Computed values

Ca3SF3 [R-3]
functional: r2SCAN+SOC
valence-band spin splitting Δv: 0.00 meV
valence-band linear Rashba/Dresselhaus spin-splitting coefficient: 0.00 eV Å
conduction-band spin splitting: 0.00 meV
linear spin-splitting coefficient of the conduction band: 0.00 eV Å

Ba2HCl2F [P4/nmm]
functional: r2SCAN+SOC
valence-band spin splitting Δv: 0.00 meV
valence-band linear Rashba/Dresselhaus spin-splitting coefficient: 0.00 eV Å
conduction-band spin splitting: 0.00 meV
linear spin-splitting coefficient of the conduction band: 0.00 eV Å

ordered Cd0.25Zn0.75O [Pmn2_1]
functional: r2SCAN+SOC
valence-band spin splitting Δv: 0.00 meV
conduction-band spin splitting: 0.00 meV

Li4RaBi2 [R-3m]
functional: r2SCAN+SOC
valence-band spin splitting Δv: 0.00 meV
valence-band linear Rashba/Dresselhaus spin-splitting coefficient: 0.00 eV Å
conduction-band spin splitting: 0.00 meV
linear spin-splitting coefficient of the conduction band: 0.00 eV Å

CaLu2O4 [Cmcm]
functional: r2SCAN+SOC
valence-band spin splitting Δv: 0.00 meV
valence-band linear Rashba/Dresselhaus spin-splitting coefficient: 0.00 eV Å
conduction-band spin splitting: 0.00 meV
linear spin-splitting coefficient of the conduction band: 0.00 eV Å

C5H8ClN3 [C2/m]
functional: r2SCAN+SOC
valence-band spin splitting Δv: 0.00 meV
valence-band linear Rashba/Dresselhaus spin-splitting coefficient: 0.00 eV Å
conduction-band spin splitting: 0.00 meV
linear spin-splitting coefficient of the conduction band: 0.00 eV Å

Ba2OI2 [Ibam]
functional: r2SCAN+SOC
valence-band spin splitting Δv: 0.00 meV
valence-band linear Rashba/Dresselhaus spin-splitting coefficient: 0.00 eV Å
conduction-band spin splitting: 0.00 meV
linear spin-splitting coefficient of the conduction band: 0.00 eV Å

Ta3SeI4Br3 [P3m1]
functional: r2SCAN+SOC
valence-band spin splitting Δv: 35 meV
conduction-band spin splitting: 28 meV
linear spin-splitting coefficient of the conduction band: 0.12 eV Å

C17H9ClO3 [P-1]
functional: r2SCAN+SOC
valence-band spin splitting Δv: 0.00 meV
valence-band linear Rashba/Dresselhaus spin-splitting coefficient: 0.00 eV Å
conduction-band spin splitting: 0.00 meV
linear spin-splitting coefficient of the conduction band: 0.00 eV Å

KNaSe [Pnma]
functional: r2SCAN+SOC
valence-band spin splitting Δv: 0.00 meV
valence-band linear Rashba/Dresselhaus spin-splitting coefficient: 0.00 eV Å
conduction-band spin splitting: 0.00 meV
linear spin-splitting coefficient of the conduction band: 0.00 eV Å

Ca3C3Cl2 [Cmcm]
functional: r2SCAN+SOC
valence-band spin splitting Δv: 0.00 meV
valence-band linear Rashba/Dresselhaus spin-splitting coefficient: 0.00 eV Å
conduction-band spin splitting: 0.00 meV
linear spin-splitting coefficient of the conduction band: 0.00 eV Å

Rb2CeCu2Se4 [C2/m]
functional: r2SCAN+SOC
valence-band spin splitting Δv: 0.00 meV
valence-band linear Rashba/Dresselhaus spin-splitting coefficient: 0.00 eV Å
conduction-band spin splitting: 0.00 meV
linear spin-splitting coefficient of the conduction band: 0.00 eV Å

SrTeCl6 [R-3]
functional: r2SCAN+SOC
valence-band spin splitting Δv: 0.00 meV
valence-band linear Rashba/Dresselhaus spin-splitting coefficient: 0.00 eV Å
conduction-band spin splitting: 0.00 meV
linear spin-splitting coefficient of the conduction band: 0.00 eV Å

Lu2GeO5 [Pnma]
functional: r2SCAN+SOC
valence-band spin splitting Δv: 0.00 meV
valence-band linear Rashba/Dresselhaus spin-splitting coefficient: 0.00 eV Å
conduction-band spin splitting: 0.00 meV
linear spin-splitting coefficient of the conduction band: 0.00 eV Å

Li3AgZr2S6 [C2/m]
functional: r2SCAN+SOC
valence-band spin splitting Δv: 0.00 meV
valence-band linear Rashba/Dresselhaus spin-splitting coefficient: 0.00 eV Å
conduction-band spin splitting: 0.00 meV
linear spin-splitting coefficient of the conduction band: 0.00 eV Å

Pb2Ac2O7 [Fd-3m]
functional: r2SCAN+SOC
valence-band spin splitting Δv: 0.00 meV
valence-band linear Rashba/Dresselhaus spin-splitting coefficient: 0.00 eV Å
conduction-band spin splitting: 0.00 meV
linear spin-splitting coefficient of the conduction band: 0.00 eV Å

RbK2OI [P4/mmm]
functional: r2SCAN+SOC
valence-band spin splitting Δv: 0.00 meV
valence-band linear Rashba/Dresselhaus spin-splitting coefficient: 0.00 eV Å
conduction-band spin splitting: 0.00 meV
linear spin-splitting coefficient of the conduction band: 0.00 eV Å

Fr2CdS2 [Ibam]
functional: r2SCAN+SOC
valence-band spin splitting Δv: 0.00 meV
valence-band linear Rashba/Dresselhaus spin-splitting coefficient: 0.00 eV Å
conduction-band spin splitting: 0.00 meV
linear spin-splitting coefficient of the conduction band: 0.00 eV Å

strontium lutetium oxide [Fd-3m]
functional: r2SCAN+SOC
valence-band spin splitting Δv: 0.00 meV
valence-band linear Rashba/Dresselhaus spin-splitting coefficient: 0.00 eV Å
conduction-band spin splitting: 0.00 meV
linear spin-splitting coefficient of the conduction band: 0.00 eV Å

AgBiMo4O14 [I4]
functional: r2SCAN+SOC
valence-band spin splitting Δv: 21 meV
valence-band linear Rashba/Dresselhaus spin-splitting coefficient: 0.10 eV Å
conduction-band spin splitting: 110 meV

Y3ONTe2 [Pnma]
functional: r2SCAN+SOC
valence-band spin splitting Δv: 0.00 meV
valence-band linear Rashba/Dresselhaus spin-splitting coefficient: 0.00 eV Å
conduction-band spin splitting: 0.00 meV
linear spin-splitting coefficient of the conduction band: 0.00 eV Å

beta-silylpotassium
functional: r2SCAN+SOC
valence-band spin splitting Δv: 0.00 meV
valence-band linear Rashba/Dresselhaus spin-splitting coefficient: 0.00 eV Å
conduction-band spin splitting: 0.00 meV
linear spin-splitting coefficient of the conduction band: 0.00 eV Å

Rb2CuAuH6 [I4/mmm]
functional: r2SCAN+SOC
valence-band spin splitting Δv: 0.00 meV
valence-band linear Rashba/Dresselhaus spin-splitting coefficient: 0.00 eV Å
conduction-band spin splitting: 0.00 meV
linear spin-splitting coefficient of the conduction band: 0.00 eV Å

Rb3SiF7 [P4/mbm]
functional: r2SCAN+SOC
valence-band spin splitting Δv: 0.00 meV
valence-band linear Rashba/Dresselhaus spin-splitting coefficient: 0.00 eV Å
conduction-band spin splitting: 0.00 meV
linear spin-splitting coefficient of the conduction band: 0.00 eV Å